{"formula": "Rh(C2H4) adsorbed on Rh(211)", "xc": "rev-vdW-DF2", "shortest Rh(adsorbate)–Rh(surface) bond length [Å]": 2.55, "largest Rh-C bond length inside the adsorbate [Å]": 2.17, "C-H bond length of the adsorbed species [Å]": 1.09, "intra-adsorbate C–C bond length [Å]": 1.41}
{"formula": "the gas-phase dissociative electron attachment e⁻ + MoOCl4 → MoOCl3⁻ + Cl", "xc": "PBE0-D3(BJ)//ωB97X-D3(BJ)", "remark": "not checked against measurements", "thermochemical onset at 0 K [eV]": -0.97}
{"formula": "amorphous SiO2 slab bearing 4.1 OH per square nanometer of surface", "case": "band of the rock of CH3 bonded to Si (mixed with the antisymmetric Si-C stretch of CH3 bonded to Si; motion of the slab's own bonds; the 3rd highest in wavenumber of 3 such; 3 modes per cell) at the reacting site after the step O-H* + SiMe3Cl → O-SiMe3* + HCl, 1.5 nm² cell", "xc": "r²SCAN+rVV10", "remark": "such values missed their lab check in r2SCAN+rVV10; one small patch, and a learned potential made the glass; the product may have lower forms; less sure, as it couples to atoms that were held", "intensity-weighted ⟨ν̃_harm⟩ [1/cm]": 675, "harmonic freq. (deuterated, H → D) [1/cm]": 526}
{"formula": "Ru(0001) surface with a 1/4 ML p(2×2) oxygen adlayer in hcp hollow sites", "case": "S atom (bonded to H and C, and to Ru of the surface; donating an H bond to O) of intact adsorbed PhSH, coverage 0.99 per nm²", "xc": "RPBE ΔSCF on r²SCAN+rVV10 geometries", "remark": "its lab check passed, but had no case like this; at best metastable, as a reacted form is lower", "S 2p3/2 core-level binding energy relative to EF (calibrated against one experimental peak) [eV]": 163.55}